compound; symmetry; case; functional; remark; result; lab value
ordered Sc0.125In0.875N; C2/m; -; PET-OMat-S (machine-learned potential); -; "Hill-averaged shear modulus G_H 90.54 GPa; isotropic Young's modulus in the Voigt–Reuss–Hill (VRH) scheme 226.9 GPa; ν (Hill average) 0.253; polycrystalline longitudinal sound velocity 5.949 km s⁻¹; transverse wave speed c_T in a polycrystalline solid 3.420 km s⁻¹; elastic Debye temperature θ_D 482.4 K"; -
tetradymite-type Sb2SeTe2; -; +1.2% uniaxial strain along [0001]; PBE+D3(BJ); -; mean lateral strain ε_lat -0.311 %; -
PbCl2; Fm-3m; +1.5% uniaxial strain along [110]; GW (G0W0 from PBEsol); -; theoretical lowest direct bandgap 5.011 eV; unstrained PbCl2 (orthorhombic, Pnma): band gap = 4.86 eV (5 K, from n=1 and n=2 excitons, assumed hydrogenic, exciton series)
Sr2FeOsO6; P4/mmm; P4/mmm order with 33% unlike pairs; r²SCAN; doubtful; "electronic density of states near the Fermi level (within about 0.4 eV) 0.337 states/eV per atom; max. atomic spin moment m_s 3.833 Bohr magnetons"; -
Sr2TiSnO6; C2/m; -; GGA-PBE; -; theoretical lowest direct bandgap 2.777 eV; -
BaSrHf2O6; Fm-3m; +0.5% biaxial strain in the (111) plane; GGA-PBE; -; V/N 14.8 Å3/atom; -
PbCdF4; P4/mmm; -; GGA-PBE; -; theoretical electronic band gap 2.93 eV; -
ordered AlAs0.5Sb0.5; P3m1; +1% uniaxial strain along [0001]; GGA-PBE; -; V/N 26.9 Å3/atom; -
Nb4CNS2; P-3m1; +2.4% shear strain between [1-100] and [0001]; PET-OMAD-S (machine-learned potential); -; "ΔE vs. the undeformed cell 3.017 meV atom⁻¹; shear stress 2.949 GPa"; -
Al2PCl; R-3m; -; PET-OMAD-S (machine-learned potential); without LO-TO splitting; top zone-centre optical mode 303 1/cm; -
Sc2Ru3Ni3C2; P-4m2; -; r²SCAN; -; electronic density of states near the Fermi level (within about 0.2 eV) 0.613 states/eV per atom; -
Zn3PSb; Pmm2; -; PW91; -; electronic density of states near the Fermi level (within about 0.2 eV) 0.169 states/eV per atom; -
HfSSe; P3m1; -; PBE+D3(BJ); without LO-TO splitting; top zone-centre optical mode 304 1/cm; -
Na2CoGaO4; C2/m; +0.8% uniaxial strain along [010]; PET-OMat-S+D3(BJ) (machine-learned potential); without LO-TO splitting; top zone-centre optical mode 561 1/cm; -
BaTi3O6; P4/mmm; -; RPBE; -; "electronic density of states near the Fermi level (within about 0.2 eV) 0.344 states/eV per atom; spin polarization ratio near the Fermi energy 56.59 %; max. atomic spin moment m_s 1.544 Bohr magnetons"; -
CuPt-ordered Ga2PAs; R3m; -; GGA-PBE; -; "Hill-averaged shear modulus G_H 44.20 GPa; isotropic Young's modulus in the Voigt–Reuss–Hill (VRH) scheme 109.6 GPa; stiffness matrix element C11 136.3 GPa; stiffness matrix element C12 41.01 GPa; stiffness matrix element C13 32.98 GPa"; -
TiMoAl4; Amm2; -; GGA-PBE; -; "ρ_calc 4.449 g/cm³; mean distance to the closest neighbouring atom 2.683 Å; unit cell dimension a 3.727 Å; cell length b 3.853 Å; lattice parameter c 13.09 Å; mean Mo-site bond distance (CN = 12) 2.811 Å"; -
Co3PdTe4; P2/m; -; MACE-MPA-0 (machine-learned potential); -; heat of formation -0.13 eV atom⁻¹; -
cuprite-type Ag2O; -; -; B3LYP; -; theoretical lowest direct bandgap 1.579 eV; band gap = 1.2 eV (300 K)
ordered Hf0.8Zr0.2Se2; -; sheet, +4.8% biaxial strain in its plane; DFT-LDA; -; ionisation energy 6.18 eV; -
Li4SbFe3O8; C2/m; -; PBE+U; -; "unit cell dimension a 10.48 Å; cell length b 6.079 Å; lattice parameter c 6.029 Å; conventional unit-cell parameter β 123.4 °"; -
ordered Hf0.75Zr0.25O2; P-1; -; HSE06@PBE; -; theoretical electronic band gap 6.39 eV; -
Fe3Co2Ni7; P-4m2; +2.4% biaxial strain in the (001) plane; GGA-PBEsol; -; "electronic density of states near the Fermi level (within about 0.4 eV) 0.813 states/eV per atom; spin polarization ratio near the Fermi energy -51.84 %; max. atomic spin moment m_s 2.782 Bohr magnetons; ΔE vs. the undeformed cell 9.120 meV atom⁻¹; mean biaxial stress (tension positive) 5.558 GPa"; -
Bi2FeAlO6; P4/mmm; -; GGA-PBE; -; heat of formation -1.52 eV atom⁻¹; -
PbSi7; Pm; -; DFT-LDA; -; theoretical electronic band gap 0.00 eV; -
HfNb3O8; Immm; +2.4% biaxial strain in the (010) plane; GGA-PBE; -; "electronic density of states near the Fermi level (within about 0.4 eV) 0.573 states/eV per atom; ΔE vs. the undeformed cell 20.97 meV atom⁻¹; mean biaxial stress (tension positive) 11.21 GPa"; -
PtAu; P4/mmm; -; GGA-PBE; -; "electronic density of states near the Fermi level (within about 0.2 eV) 0.817 states/eV per atom; Fermi velocity averaged over the Fermi surface 4.798 10⁵ m/s"; -
rutile WO2; -; -; r²SCAN; -; lowest Γ-point phonon frequency excluding acoustic modes (imaginary reported as negative) 132.4 1/cm; -
CaTiO2S; P4/mmm; -; GGA-PBE; -; "unit cell dimension a 3.890 Å; lattice parameter c 4.963 Å; ρ_calc 3.361 g/cm³; mean distance to the closest neighbouring atom 2.213 Å"; -
Fe2CoPd; P4/mmm; -; r2SCAN+rVV10; doubtful; Fermi velocity averaged over the Fermi surface 3.981 10⁵ m/s; -
AuInO3; C2/c; -3% biaxial strain in the (010) plane, other dimensions held; GGA-PBE; doubtful; electron effective mass m* 0.98 mₑ; -
BaCuO2; Cmmm; -; MACE-MPA-0 (machine-learned potential); -; V/N 16.0 Å3/atom; -